{"formula": "Sr₂Cl₃", "sg": "P4₂/mcm, no. 132", "case": "spin polarization neglected", "xc": "DFT-r2SCAN", "formation energy [eV/atom]": -2.48}